Simulation summary

gallium arsenide [#136] / HSE06 (remark: doubtful: two programs disagree under PBEsol) / crystallographic density Dx: 4.957 g/cm³ [lab value: GaAs (F-43m): density = 5.3 g/cm³ (298 K)]